First-principles data

Formula & Space group & Functional & Result \\
\hline
ZnTiSc$_2$O & P4/mmm & r2SCAN & quadrupole coupling size (Ti) 23.4 MHz; highest NQR line (Ti) 5.01 MHz; field gradient Vzz (Zn) -0.34 ×10²¹ V/m²; field gradient's asymmetry (Zn) 0.00; quadrupole coupling size (Zn) 0.997 MHz; highest NQR line (Zn) 0.299 MHz \\
K2BaThTe4 & P2/m & r2SCAN+rVV10 & quadrupole coupling size (Th) 1186 MHz; highest NQR line (Th) 335 MHz \\
indium orthoborate & Pnma & r2SCAN & quadrupole coupling size (B) 2.85 MHz; highest NQR line (B) 1.42 MHz \\
Al$_8$Ga$_2$V & C2/m & r2SCAN & quadrupole coupling size (Ga) 4.96 MHz; highest NQR line (Ga) 2.76 MHz \\